Simulation summary

## O-doped BP (F-43m, 6.25% of P sites substituted, 2.7×10²¹ cm⁻³), periodically repeated neutral impurity with 3m point symmetry, at the pure host's r2SCAN lattice constants, SOC not included
HSE06 on r²SCAN geometries results
remark: not checked against measurements
M_tot per dopant: 1 μB
spin magnetic moment at the O site: 0.04 μB
magnetization on the sites adjacent to O: 0.31 μB

## cubic SrTiO₃ (Pm-3m) with a 6.25% W fraction on the Ti sublattice (1.0×10²¹ cm⁻³), periodic array of neutral dopants, at the undoped r2SCAN lattice, site symmetry m-3m
r2SCAN results
remark: not checked against measurements; the moment in the relaxation may come from a coarse k-mesh
M_tot per dopant: 0.94 μB

## 2H-MoSe₂:I (P63/mmc, [I] = 6.7×10²⁰ cm⁻³, 2.08% of Se sites), layered bulk crystal, periodic neutral dopants, pristine r2SCAN+rVV10 cell, no SOC
TASK on r²SCAN+rVV10 geometries results
remark: not checked against measurements; its carriers are neither clearly free nor bound
M_tot per dopant: 0.87 μB
spin magnetic moment at the I site: 0.03 μB
magnetization on the sites adjacent to I: 0.81 μB

## Si3Ge (P-4m2) with N on 1.56% of the Ge sites (1.9×10²⁰ cm⁻³), ordered alloy, periodic array of neutral dopants, at the undoped r2SCAN lattice, site symmetry m, no spin-orbit coupling
LAK on r²SCAN geometries results
remark: not checked against measurements; another form is close in energy, and other methods may prefer it
M_tot per dopant: 1 μB
spin magnetic moment at the N site: 0.06 μB
magnetization on the sites adjacent to N: 0.26 μB